Computed values

When a Si atom (bonded to 4 Cl, and to O of the surface) of intact adsorbed SiCl4 on hydroxylated anatase TiO2(001) at a terminal OH coverage of 4.7 nm⁻² (coverage = 0.78/nm2) is calculated with r2SCAN+rVV10 (remark: the real surface's full reconstruction is left out), the minimum bond distance r_min(Si–Cl) is 2.04 angstrom, the maximum bond distance r_max(Si–Cl) is 2.28 angstrom, the adsorbate–surface Si–O bond length is 1.65 angstrom and the perpendicular height above the outermost heavy atom of the adsorbate-free substrate is 0.9 angstrom. When a Si atom (in Cl5Si2; bonded to 2 Cl and Si, and to 2 O of the surface) of the adsorbed product of the step O-H* + Si2Cl6 → O-Si(SiCl3)Cl2* + HCl (SiCl3 = trichlorosilyl) on hydroxyl-terminated beta-Ga2O3 (010) surface carrying 5.8 OH/nm² at terminal sites and 5.8 OH/nm² at bridging sites (coverage = 0.73/nm2) is calculated with r2SCAN+rVV10 (remark: the product may have lower forms), the minimum bond distance r_min(Si–Cl) is 2.08 angstrom, the maximum bond distance r_max(Si–Cl) is 2.32 angstrom, the bonded Si–Si distance is 2.34 angstrom, the shortest Si(adsorbate)–O(surface) bond length is 1.65 angstrom, the Si-O bond length to surface (max) is 1.80 angstrom and the perpendicular height above the outermost heavy atom of the adsorbate-free substrate is 0.9 angstrom. We ran r2SCAN+rVV10 on a Si atom (in Cl3Si; bonded to 3 Cl, and to As of the surface) of the adsorbed product of the step Si2Cl6 → SiCl3* + SiCl3* (SiCl3 = trichlorosilyl) on clean GaAs(110) surface (coverage = 0.74/nm2) (remark: the product may have lower forms) and found that its minimum bond distance r_min(Si–Cl) is 2.03 angstrom, its maximum bond distance r_max(Si–Cl) is 2.07 angstrom, its adsorbate–surface Si–As bond length is 2.33 angstrom and its perpendicular height above the outermost heavy atom of the adsorbate-free substrate is 1.6 angstrom. When a Si atom (in Cl3Si; bonded to 3 Cl, and to Si of the surface) of the adsorbed product of the step SiCl3* → SiCl2* + Cl* (earlier: Si2Cl6 dissociates at its bond to SiCl3; SiCl3 = trichlorosilyl) on clean β-Si3N4(0001) surface (coverage = 0.67/nm2) is calculated with r2SCAN+rVV10 (remark: the surface is metastable, as it has a lower form; the product may have lower forms), the minimum bond distance r_min(Si–Cl) is 2.03 angstrom, the maximum bond distance r_max(Si–Cl) is 2.09 angstrom, the distance from Si to the surface Si atom it is bonded to is 2.37 angstrom and the perpendicular height above the outermost heavy atom of the adsorbate-free substrate is 1.8 angstrom.